{"compound": "amorphous In-Ga-Zn oxide (In:Ga:Zn = 4:1:1)", "system": "O atom (neighbours Ga at 1.82 Å (which has 4 O), Zn at 1.85 Å (4 O), In at 2.22 Å (4 O); 3.37 Å from the defect) at an O vacancy (charge 0; the missing O was bonded to 3 In and 1 Ga; nearest metals Ga at 1.5 Å, In at 1.8 Å, In at 2.3 Å, In at 2.8 Å and In at 3.8 Å)", "method": "r²SCAN", "remark": "such values missed their lab check; a learned potential made the glass", "C_Q(¹⁷O) [MHz]": 5.78, "quadrupole asymmetry parameter η": 0.29}
{"compound": "gallium zinc oxide (amorphous, 2 Ga per 1 Zn)", "system": "O atom (bonded to 2 Ga and 2 Zn; 2.60 Å from the defect) at an O vacancy holding one H (charge +1; as H on metal; the missing O was bonded to 3 Ga; nearest metals Ga at 1.9 Å, Ga at 2.4 Å, Ga at 2.6 Å, Ga at 3.0 Å and Zn at 3.3 Å)", "method": "LAK on r2SCAN geometries", "remark": "such values missed their lab check; a learned potential made the glass; includes a lasting rearrangement of the glass", "C_Q(¹⁷O) [MHz]": 3.01}
{"compound": "amorphous InGaZnO4 (cooled at 270 K/ps)", "system": "O atom (bonded to 1 In, 1 Ga and 1 Zn; to 2 In and 1 Ga without the defect; 2.22 Å from the defect) at an O vacancy holding one H (charge +1; as H on metal; the missing O was bonded to 1 In and 3 Zn; nearest metals Zn at 1.9 Å, Zn at 2.3 Å, In at 2.6 Å, Zn at 2.9 Å and Ga at 3.2 Å)", "method": "HSE06 on r2SCAN geometries", "remark": "such values missed their lab check; a learned potential made the glass; includes a lasting rearrangement of the glass", "C_Q(¹⁷O) [MHz]": 4.06}
{"compound": "amorphous In-Zn oxide (In:Zn = 1:1)", "system": "O atom (bonded to 4 In; 3.66 Å from the defect) at interstitial H (charge -1; as a hydroxyl; nearest metals Zn at 2.0 Å, In at 2.4 Å, In at 2.7 Å, In at 2.7 Å and In at 3.0 Å)", "method": "HSE06 on r2SCAN geometries", "remark": "such values missed their lab check; a learned potential made the glass; metals trap two of the electrons, and in HSE06 such forms are almost never as stable as charge +1", "C_Q(¹⁷O) [MHz]": 2.64}